Calculated properties

Task: estimate the GGA-PBEsol result for Cd4Ag5 (I4/mmm).
Answer: density 10.15 g/cm³, mean distance to the nearest neighbour 2.920 Å, lattice constant a 8.843 Å, lattice constant c 4.140 Å and mean distance from the Cd site to its 12 nearest neighbours 2.945 Å

Task: estimate the r2SCAN+rVV10 result for C8H32B6CrO2 (P21/c) (at 6 GPa) (remark: not the ground state; doubtful: the run may have ended in a false, metastable or unconverged electronic or spin state).
Answer: density 1.475 g/cm³ and shortest distance from Cr to its first shell of neighbours 1.718 Å

Task: estimate the r²SCAN result for Ni6BBi2 (Fm-3m).
Answer: density 11.06 g/cm³, mean distance to the nearest neighbour 2.144 Å, lattice constant a 7.769 Å and mean distance from the Ni site to its first shell of neighbours 1.971 Å

Task: estimate the GGA-PBEsol result for BiTh (Imma).
Answer: density 12.44 g/cm³, mean distance to the nearest neighbour 3.308 Å, lattice constant a 6.872 Å, lattice constant b 10.36 Å and lattice constant c 6.616 Å

Task: estimate the r²SCAN result for V2KBr6 (P-31m) (ferromagnetic (11-20) planes stacked antiferromagnetically).
Answer: density 3.631 g/cm³ and mean distance to the nearest neighbour 2.663 Å

Task: estimate the HSE result for LaLi2KBr6 (R3).
Answer: density 3.571 g/cm³, mean distance to the nearest neighbour 2.766 Å, lattice constant a 7.380 Å, lattice constant c 19.86 Å and mean distance from the Br site to its 4 nearest neighbours 2.979 Å

Q: What does r²SCAN give for GaInZr4C2 (R-3m)?
A: The density is 6.762 g/cm³, the mean distance to the nearest neighbour is 2.492 Å, the lattice constant a is 3.346 Å, the lattice constant c is 43.58 Å and the mean distance from the Zr site to its 3 nearest neighbours is 2.304 Å.

Task: estimate the r²SCAN result for MgBeSnPbP4 (Ama2).
Answer: density 4.372 g/cm³, mean distance to the nearest neighbour 2.325 Å, lattice constant a 7.957 Å, lattice constant b 7.956 Å and lattice constant c 11.60 Å

Task: estimate the r²SCAN result for Sr4PbO5 (C2/m).
Answer: density 6.105 g/cm³, mean distance to the nearest neighbour 2.570 Å, lattice constant a 12.15 Å, lattice constant b 3.662 Å, lattice constant c 8.969 Å and β of the conventional cell 119.6 °

Task: estimate the r²SCAN result for Mg5La2Si3 (P4mm).
Answer: density 3.530 g/cm³, mean distance to the nearest neighbour 2.751 Å, lattice constant a 4.371 Å, lattice constant c 11.91 Å and mean distance from the La site to its first shell of neighbours 3.435 Å

Q: What does r²SCAN give for Sc2AlSb (Cmcm)?
A: The density is 4.191 g/cm³, the mean distance to the nearest neighbour is 2.816 Å, the lattice constant a is 4.195 Å, the lattice constant b is 22.11 Å, the lattice constant c is 4.077 Å and the mean distance from the Al site to its 9 nearest neighbours is 2.916 Å.

Q: What does HSE give for Zn4MgS3Se2 (Imm2)?
A: The density is 4.121 g/cm³, the mean distance to the nearest neighbour is 2.394 Å, the lattice constant a is 3.939 Å, the lattice constant b is 3.950 Å, the lattice constant c is 27.97 Å and the mean distance from the Mg site to its 4 nearest neighbours is 2.491 Å.